Calculated properties

[HSE06] Br1 Cr1 O1, two-dimensional structure: E_vac − E_CBM = 3.96 eV
[r2SCAN+rVV10] ordered MgI0.75Br1.25, two-dimensional structure: E_vac − E_CBM = 1.97 eV
[PBE] Ga4P2AsSb in R3m, (11-20) surface, 4.1 Å film: E_vac − E_CBM = 3.71 eV
[revPBE+D3(BJ)] hexagonal Rb3Sb(0001) slab in P6_3/mmc, 16.7 Å thick layer: E_vac − E_CBM = 1.63 eV; vs experiment: Rb3Sb (cubic): electron affinity 1.2 eV (p-type)
[HSE06@PBE] rhombohedral BN, two-dimensional structure, 1-layer-thick film: E_vac − E_CBM = 0.98 eV; vs experiment: BN (cubic, F-43m): electron affinity -0.3 eV
[HSE06@PBE] InGaAlP3 in P3m1, (11-20) surface, 7.9 Å film: E_vac − E_CBM = 3.88 eV
[PBEsol+D3] ordered GaTe0.5Se0.25S0.25, two-dimensional structure (remark: doubtful): E_vac − E_CBM = 4.08 eV
[HSEsol] TiPtSi in Pnma, (010) surface, 3.8 Å film: E_vac − E_CBM = 4.37 eV
[LDA] Bi2 Ge1 Se2 Te2 in R3m, two-dimensional structure, thickness of 2 layers (remark: doubtful): E_vac − E_CBM = 5.28 eV
[PBE] Br1 I1 Nb1 O1 in C2, two-dimensional structure, 1-layer-thick film: E_vac − E_CBM = 4.79 eV
[r2SCAN+D3(BJ)] ordered NaLiTe0.5Se0.5(11-20) slab in R3m, 11.8 Å thick layer: E_vac − E_CBM = 1.95 eV
[PW91] monoclinic HfO2(010) slab, 7.8 Å thick layer (remark: doubtful: the cell's symmetry or starting geometry may have kept it from a lower structure): E_vac − E_CBM = 1.98 eV; vs experiment: HfO2 (phase not stated): electron affinity 2.5 eV